First-principles data

At the r2SCAN on HSE06 geometries level, a substitutional platinum dopant in Si-I (charge -1, spin 1/2, about C1 symmetry, nucleus: Pt with 4 Si at 2.31 to 2.34 Å, part of the defect and with the most spin) (remark: transition-metal guests' couplings missed their lab check; not the lowest state that a search found; the ground state is unsure; the orbital term is left out, and may be large; in a test radical the isotropic part was over 25% off the all-electron value) shows an axial ¹⁹⁵Pt hyperfine coupling b (A∥ = a + 2b) of 252 MHz.